Simulation summary

SevenNet-l3i5 (machine-learned potential) predicts that matlockite (PbFCl) (space group P4/nmm) has a frequency of the lowest Γ-point optical mode (negative values denote imaginary frequencies) of 33.09 cm⁻¹.